Calculated properties

| Crystal | Space group | experimental value | Method | Result |
|---|---|---|---|---|
| monoclinic sodium antimony disulfide | - | NaSbS2 (β, NaCl type, high-temperature modification, Fm-3m): density 3.54 g/cm³ (directly measured, not X-ray density) | r²SCAN+rVV10 | ρ_calc 3.67 g/cm³; formation energy with respect to competing phases -59 meV atom⁻¹; atomisation energy per atom 3.33 eV/atom |
| ordered Mg0.75Hg0.25Se | I-42m | - | r²SCAN+rVV10 | ρ_calc 4.58 g/cm³; formation energy with respect to competing phases 31 meV atom⁻¹; atomisation energy per atom 3.26 eV/atom |
| Er3GaS6 | Cmc21 | density 5.83 g/cm³ (orthorhombic, X-ray density) | r2SCAN | ρ_calc 5.71 g/cm³; formation energy with respect to competing phases 0 meV atom⁻¹ |
| Nb3O | R-3c | - | r²SCANh | ρ_calc 8.28 g/cm³; formation energy with respect to competing phases 140 meV atom⁻¹ |
| MgIn2F8 | C2/m | - | r²SCAN+rVV10 | ρ_calc 5.07 g/cm³; formation energy with respect to competing phases 18 meV atom⁻¹; atomisation energy per atom 4.37 eV/atom |
| 6H-perovskite Ba3FeRu2O9 | - | - | r2SCAN | ρ_calc 6.71 g/cm³; formation energy with respect to competing phases -13 meV atom⁻¹; atomisation energy per atom 5.42 eV/atom; DOS at the Fermi level 0.20 per eV per atom |
| ordered InSb0.25P0.75 | P-43m | - | r²SCAN+rVV10 | ρ_calc 5.07 g/cm³; formation energy with respect to competing phases 43 meV atom⁻¹; atomisation energy per atom 3.27 eV/atom |
| Ni3TeSe | R3 | - | r²SCAN+rVV10 | ρ_calc 7.99 g/cm³; formation energy with respect to competing phases 3 meV atom⁻¹; atomisation energy per atom 4.22 eV/atom; DOS at the Fermi level 0.40 per eV per atom |
| Zn3TeS2 | Imm2 | - | r2SCAN | ρ_calc 4.82 g/cm³; formation energy with respect to competing phases 45 meV atom⁻¹; atomisation energy per atom 2.90 eV/atom |
| NaZn2GaTe4 | I-42m | - | r2SCAN | ρ_calc 4.88 g/cm³; formation energy with respect to competing phases 49 meV atom⁻¹; atomisation energy per atom 2.59 eV/atom |
| Sc8Se3S4 | C2/m | - | r2SCAN | ρ_calc 4.07 g/cm³; formation energy with respect to competing phases 71 meV atom⁻¹; atomisation energy per atom 5.27 eV/atom; DOS at the Fermi level 0.45 per eV per atom |
| Ag3AsSe4 | Pmn21 | - | r2SCAN | ρ_calc 5.86 g/cm³; formation energy with respect to competing phases 24 meV atom⁻¹; atomisation energy per atom 2.81 eV/atom |
| LaMnPN | P4/nmm | - | r2SCAN | ρ_calc 6.62 g/cm³; formation energy with respect to competing phases 20 meV atom⁻¹; atomisation energy per atom 5.07 eV/atom; DOS at the Fermi level 0.12 per eV per atom |
| Ca4GdSe5 | I4/mmm | - | r2SCAN | ρ_calc 4.60 g/cm³; formation energy with respect to competing phases 14 meV atom⁻¹; atomisation energy per atom 4.75 eV/atom; DOS at the Fermi level 0.20 per eV per atom |
| Mo2S3 (molybdenum sesquisulfide) | P21/m | density 5.806 g/cm³ (x-ray) | PBEsol | ρ_calc 6.01 g/cm³; formation energy with respect to competing phases 56 meV atom⁻¹; DOS at the Fermi level 0.45 per eV per atom |
| NiAsO4 | I41md | - | r²SCAN+U | ρ_calc 5.85 g/cm³; formation energy with respect to competing phases 104 meV atom⁻¹ |
| Sn3WO6 | C2/c | - | r²SCAN+rVV10 | ρ_calc 6.50 g/cm³; formation energy with respect to competing phases 35 meV atom⁻¹; atomisation energy per atom 5.39 eV/atom |
| Zn4CoO5 | P3m1 | - | r²SCAN+U | ρ_calc 5.61 g/cm³; formation energy with respect to competing phases 2 meV atom⁻¹ |
| Mg4ZnSe5 | Cmc21 | - | r²SCAN+rVV10 | ρ_calc 3.66 g/cm³; formation energy with respect to competing phases 23 meV atom⁻¹; atomisation energy per atom 3.57 eV/atom |
| LaGd2CuO6 | P-1 | - | r²SCAN+U | ρ_calc 7.41 g/cm³; formation energy with respect to competing phases 30 meV atom⁻¹ |
| LiLa2Ni4Ge3 | P4mm | - | r2SCAN | ρ_calc 7.04 g/cm³; formation energy with respect to competing phases 94 meV atom⁻¹; atomisation energy per atom 4.47 eV/atom; DOS at the Fermi level 0.69 per eV per atom |
| Sr2Zn3O5 | Immm | - | r2SCAN | ρ_calc 5.80 g/cm³; formation energy with respect to competing phases 82 meV atom⁻¹; atomisation energy per atom 4.32 eV/atom |
| YAgPb | P-62m | - | r2SCAN | ρ_calc 9.09 g/cm³; formation energy with respect to competing phases 20 meV atom⁻¹; atomisation energy per atom 3.77 eV/atom; DOS at the Fermi level 0.13 per eV per atom |
| tetragonal tungsten bronze barium sodium niobate | P4bm | NaBa2Nb5O15 (phase not stated): density 5.41 g/cm³ (single crystal) | r2SCAN | ρ_calc 5.27 g/cm³; formation energy with respect to competing phases 12 meV atom⁻¹; atomisation energy per atom 6.50 eV/atom |